Calculated properties

formula  symmetry  case  method  remark  result
zinc(II) oxide  -  V_Zn-mediated Ga_Zn diffusion, path: the lowest for long-range travel within one plane, charge -1  HSE06  a rival form or path lies close; not checked against measurements  ΔVm (> 0 if the migration barrier rises under compression) -6.4 Å³; rate of change of the diffusion barrier with equibiaxial tensile strain in the (001) plane 103 meV/%; min. dE_m/dε over orientations (uniaxial stress ∥ [100], tensile ε > 0) -14 meV/%; upper limit over orientations of the slope of hopping barrier versus tensile strain, uniaxial loading along [100] 95 meV/%
4H-carborundum  #186  V_C-mediated B_C diffusion, path: the lowest for long-range travel within one plane, charge -1  PBEsol  a rival form or path lies close; not checked against measurements  ΔVm (> 0 if the migration barrier rises under compression) 1.4 Å³; rate of change of the diffusion barrier with equibiaxial tensile strain in the (001) plane -146 meV/%; min. dE_m/dε over orientations (uniaxial stress ∥ [100], tensile ε > 0) -172 meV/%; upper limit over orientations of the slope of hopping barrier versus tensile strain, uniaxial loading along [100] 164 meV/%
elemental silicon  -  Ta diffusing interstitially, path: the lowest for long-range travel, charge +1  r2SCAN  this method missed its lab check  ΔVm (> 0 if the migration barrier rises under compression) 13.0 Å³; biaxial strain sensitivity of the activation energy for migration, (001) plane, tension positive, signed minimum over orientations -130 meV/%; rate of change of the diffusion barrier with equibiaxial tensile strain in the (001) plane, highest value over orientations -80 meV/%; min. dE_m/dε over orientations (uniaxial stress ∥ [110], tensile ε > 0) -105 meV/%; upper limit over orientations of the slope of hopping barrier versus tensile strain, uniaxial loading along [110] 13 meV/%
wurtzite GaN  P63mc  Si migration by the vacancy mechanism, path: the lowest for long-range travel within one plane, on Ga's site, paired with a vacancy of Ga, charge -2  PBEsol  a rival form or path lies close; not checked against measurements  ΔVm (> 0 if the migration barrier rises under compression) -4.7 Å³; rate of change of the diffusion barrier with equibiaxial tensile strain in the (001) plane 62 meV/%; min. dE_m/dε over orientations (uniaxial stress ∥ [100], tensile ε > 0) -27 meV/%; upper limit over orientations of the slope of hopping barrier versus tensile strain, uniaxial loading along [100] 117 meV/%
beta-Ga2O3  C2/m  S migration by the interstitial mechanism, path: the lowest for long-range travel along one line, charge +2  HSE06  a rival form or path lies close; not checked against measurements  ΔVm (> 0 if the migration barrier rises under compression) -4.3 Å³; rate of change of the diffusion barrier with equibiaxial tensile strain in the (001) plane 166 meV/%; strain derivative of the migration barrier for uniaxial stress along [100] (tensile strain positive) 67 meV/%
copper  -  V_Cu-mediated Ag_Cu diffusion, path: the lowest for long-range travel  PBEsol  this method missed its lab check  ΔVm (> 0 if the migration barrier rises under compression) 1.6 Å³; biaxial strain sensitivity of the activation energy for migration, (111) plane, tension positive, signed minimum over orientations -27 meV/%; rate of change of the diffusion barrier with equibiaxial tensile strain in the (111) plane, highest value over orientations -16 meV/%; min. dE_m/dε over orientations (uniaxial stress ∥ [100], tensile ε > 0) -64 meV/%; upper limit over orientations of the slope of hopping barrier versus tensile strain, uniaxial loading along [100] 34 meV/%
titanium mononitride  -  V_N-mediated S_N diffusion, path: the lowest for long-range travel  PBEsol  a rival form or path lies close; not checked against measurements  ΔVm (> 0 if the migration barrier rises under compression) 2.9 Å³; biaxial strain sensitivity of the activation energy for migration, (001) plane, tension positive, signed minimum over orientations -336 meV/%; rate of change of the diffusion barrier with equibiaxial tensile strain in the (001) plane, highest value over orientations 39 meV/%; min. dE_m/dε over orientations (uniaxial stress ∥ [100], tensile ε > 0) -140 meV/%; upper limit over orientations of the slope of hopping barrier versus tensile strain, uniaxial loading along [100] 172 meV/%
molybdenum  -  C diffusing interstitially, path: the lowest for long-range travel  r2SCAN  the same calculation in PBEsol missed its lab check  ΔVm (> 0 if the migration barrier rises under compression) 1.0 Å³; biaxial strain sensitivity of the activation energy for migration, (110) plane, tension positive, signed minimum over orientations -64 meV/%; rate of change of the diffusion barrier with equibiaxial tensile strain in the (110) plane, highest value over orientations 69 meV/%; min. dE_m/dε over orientations (uniaxial stress ∥ [100], tensile ε > 0) -67 meV/%; upper limit over orientations of the slope of hopping barrier versus tensile strain, uniaxial loading along [100] 108 meV/%